Calculated properties

Within r2SCAN+rVV10, PmBr2Cl [No. 63] is found to have a c-axis hole mass mh,c of 0.54 m₀, a hole effective mass along b of 3.3 m₀ and a hole mass along the a-axis of 4.2 m₀.
Within DFT (r2SCAN), PuCdF5 [No. 15] is found to have a c-axis hole mass mh,c of 36 m₀.
AlGaO3 [No. 33] was studied in DFT (r2SCAN), where its hole mass along the a-axis equals 7.7 m₀, its c-axis hole mass mh,c equals 13 m₀ and its hole effective mass along b equals 24 m₀.
TiNa2OS2 [No. 14] was studied in DFT (r2SCAN), where its m*h (13° off [101]) equals 3.2 m₀, its hole effective mass along b equals 3.8 m₀ and its m*h (2° off [10−1]) equals 4.5 m₀.